According to DFT (LDA), TaZr5SiC3 (P3m1) has an electronic density of states near the Fermi level (within about 0.2 eV) of 0.526 states/eV per atom. At the MS0 level, InPdSr (P-62m) (remark: doubtful) shows an electronic density of states near the Fermi level (within about 0.2 eV) of 0.505 states/eV per atom. At the hybrid DFT (HSE06) level, AlCu2Ti (P6_3/mmc) ((0001) in-plane biaxial strain of +1.5%, no out-of-plane cell relaxation) shows an electronic density of states near the Fermi level (within about 0.2 eV) of 0.251 states/eV per atom. According to DFT (LDA), HfFe4Ag (F-43m) has an electronic density of states near the Fermi level (within about 0.2 eV) of 0.969 states/eV per atom, a spin polarisation near the Fermi level of -3.55 % and a largest local magnetic moment (spin contribution) of 1.416 μ_B. According to DFT (LDA), MnNb2 (I4/mmm) has an electronic density of states near the Fermi level (within about 0.2 eV) of 0.554 states/eV per atom and an avg. Fermi velocity v_F of 5.698 10⁵ m/s. At the TPSS level, BiBaSeS (R3m) (cell parameters taken from CaBiSeS) shows an electronic density of states near the Fermi level (within about 0.2 eV) of 0.500 states/eV per atom and an avg. Fermi velocity v_F of 4.355 10⁵ m/s. According to AM05, Cr2GaC MAX phase (P63/mmc) (-3% biaxial strain in the (0001) plane, other dimensions held) has an electronic density of states near the Fermi level (within about 0.2 eV) of 0.696 states/eV per atom. At the hybrid DFT (HSE06) level, Ga3ZnCu4 (R-3m) shows an electronic density of states near the Fermi level (within about 0.2 eV) of 0.231 states/eV per atom. At the HSE12s level, GaY (Cmcm) (uniaxially strained by -2% along [100]) shows an electronic density of states near the Fermi level (within about 0.2 eV) of 0.695 states/eV per atom, an avg. Fermi velocity v_F of 3.510 10⁵ m/s, a total energy per atom referenced to zero strain of 2.915 meV per atom and a uniaxial stress σ (positive in tension) of -1.885 GPa. According to DFT-PBEsol, Ga2CuAuLa (P4/nmm) ((001) plane strained biaxially by +1%) has an electronic density of states near the Fermi level (within about 0.2 eV) of 0.593 states/eV per atom and a mean biaxial stress (tension positive) of 1.158 GPa. According to SG4, BiInSe2 (C2/c) has an electronic density of states near the Fermi level (within about 0.2 eV) of 0.194 states/eV per atom. According to AM05, Hf2S (P6_3/mmc) (uniaxially strained by -2.4% along [1-100]) (remark: doubtful) has an electronic density of states near the Fermi level (within about 0.2 eV) of 0.494 states/eV per atom.